Simulation summary

Compound & Symmetry & Functional & Other spins edge below the valence band top [eV] & Other spins edge above the conduction band bottom [eV] \\
\hline
monoclinic Ni(NO3)2·2H2O & P2_1/c, No. 14 & r2SCAN+U+rVV10 & 0.60 & 0.07 \\
monoclinic NpPb2RbCl8 & P2/m, No. 10 & r2SCAN+U & 1.45 & 0.02 \\